First-principles data

We ran r2SCAN on a Zn atom (bonded to 4 O; 3.12 Å from the defect) at an O vacancy (charge +2; the missing O was bonded to 1 In and 2 Zn; nearest metals In at 2.1 Å, Zn at 2.3 Å, Zn at 2.4 Å, Zn at 3.1 Å and Zn at 3.1 Å) in amorphous In-Zn mixed oxide with a molar In-to-Zn ratio of 1:5 (remark: not checked against measurements; a learned potential made the glass; without the cell's charged background, about 0.2 eV higher per unit of positive charge; with the core hole its sign may differ) and found that its Zn 1s BE shift (initial state only) vs. mean Zn BE of the defect-free film is -0.22 eV and its ΔE_B(Zn 1s, initial state) with respect to the same site in the defect-free cell is -0.01 eV.
We ran r2SCAN on a Zn atom (bonded to 4 O; 4.00 Å from the defect) at an O vacancy with one H 2.3 Å away (charge -1; as H on metal; the missing O was bonded to 2 Ga and 1 Zn; the metals nearest to the vacant site are Zn at 1.2 Å, Ga at 1.7 Å, Ga at 2.5 Å, Ga at 3.0 Å and Ga at 3.1 Å) in amorphous Ga-Zn mixed oxide with a molar Ga-to-Zn ratio of 2:1 (remark: not checked against measurements; a learned potential made the glass; metals trap two of the electrons; without the cell's charged background, about 0.2 eV higher per unit of positive charge; with the core hole its sign may differ) and found that its Zn 1s BE shift (initial state only) vs. mean Zn BE of the defect-free film is 0.53 eV and its ΔE_B(Zn 1s, initial state) with respect to the same site in the defect-free cell is 0.10 eV.
When a Zn atom (bonded to 5 O; 3.56 Å from the defect) at interstitial H (charge -1; as H on metal; nearest metals Zn at 1.7 Å, Zn at 1.7 Å, Ga at 2.6 Å, Ga at 3.0 Å and Zn at 3.6 Å) in amorphous In-Ga-Zn oxide (In:Ga:Zn = 1:3:2) is calculated with r2SCAN (remark: not checked against measurements; a learned potential made the glass; usually not the lowest form at this charge; without the cell's charged background, about 0.2 eV higher per unit of positive charge; with the core hole its sign may differ), the Zn 1s BE shift (initial state only) vs. mean Zn BE of the defect-free film is -0.31 eV and the ΔE_B(Zn 1s, initial state) with respect to the same site in the defect-free cell is 0.01 eV.
We ran r2SCAN on a Zn atom (bonded to 4 O; 2.87 Å from the defect) at two interstitial H from a split H2 (charge 0; as one H on metal and a hydroxyl; the metals nearest to either H are Zn at 1.6 Å, Zn at 1.7 Å, Zn at 2.5 Å, Zn at 2.5 Å and In at 2.7 Å) in amorphous In-Zn mixed oxide with a molar In-to-Zn ratio of 1:3 (remark: not checked against measurements; a learned potential made the glass; includes a lasting rearrangement of the glass; with the core hole its sign may differ) and found that its Zn 1s BE shift (initial state only) vs. mean Zn BE of the defect-free film is 0.21 eV and its ΔE_B(Zn 1s, initial state) with respect to the same site in the defect-free cell is -0.08 eV.
We ran r2SCAN on a Zn atom (bonded to 4 O; 3.90 Å from the defect) at interstitial H (charge -1; as H on metal; nearest metals Zn at 1.6 Å, Zn at 1.7 Å, In at 3.3 Å, Zn at 3.5 Å and In at 3.6 Å) in amorphous In-Zn mixed oxide with a molar In-to-Zn ratio of 1:1 (remark: not checked against measurements; a learned potential made the glass; usually not the lowest form at this charge; without the cell's charged background, about 0.2 eV higher per unit of positive charge; with the core hole its sign may differ) and found that its Zn 1s BE shift (initial state only) vs. mean Zn BE of the defect-free film is 0.22 eV and its ΔE_B(Zn 1s, initial state) with respect to the same site in the defect-free cell is 0.03 eV.
When a Zn atom (neighbours O at 1.95, 2.00 and 2.07 Å; H at 1.65 Å; nearest metal In at 3.10 Å; 1.65 Å from the defect) at an O vacancy holding two H (charge 0; as two H on metals; the missing O was bonded to 2 In and 1 Zn; nearest metals Zn at 2.0 Å, In at 2.2 Å, In at 2.5 Å, Zn at 2.7 Å and In at 3.5 Å) in amorphous In-Zn mixed oxide with a molar In-to-Zn ratio of 5:1 is calculated with r2SCAN (remark: not checked against measurements; a learned potential made the glass; includes a lasting rearrangement of the glass; with the core hole its sign may differ), the Zn 1s BE shift (initial state only) vs. mean Zn BE of the defect-free film is 0.56 eV and the ΔE_B(Zn 1s, initial state) with respect to the same site in the defect-free cell is 0.64 eV.
We ran r2SCAN on a Zn atom (bonded to 4 O; 3.53 Å from the defect) at an O vacancy (charge 0; the missing O was bonded to 2 Ga and 1 Zn; nearest metals Ga at 1.6 Å, Ga at 1.8 Å, Zn at 2.5 Å, Zn at 3.0 Å and Zn at 3.4 Å) in amorphous Ga-Zn mixed oxide with a molar Ga-to-Zn ratio of 1:5 (remark: not checked against measurements; a learned potential made the glass; with the core hole its sign may differ) and found that its Zn 1s BE shift (initial state only) vs. mean Zn BE of the defect-free film is -0.10 eV and its ΔE_B(Zn 1s, initial state) with respect to the same site in the defect-free cell is -0.01 eV.
When a Zn atom (bonded to 4 O; 2.46 Å from the defect) at interstitial H (charge +1; as a hydroxyl; nearest metals Zn at 2.5 Å, Ga at 2.5 Å, Ga at 2.5 Å, Ga at 2.6 Å and Zn at 2.8 Å) in amorphous Ga-Zn mixed oxide with a molar Ga-to-Zn ratio of 1:1 is calculated with r2SCAN (remark: not checked against measurements; a learned potential made the glass; includes a lasting rearrangement of the glass; without the cell's charged background, about 0.2 eV higher per unit of positive charge; with the core hole its sign may differ), the Zn 1s BE shift (initial state only) vs. mean Zn BE of the defect-free film is -0.29 eV and the ΔE_B(Zn 1s, initial state) with respect to the same site in the defect-free cell is 0.02 eV.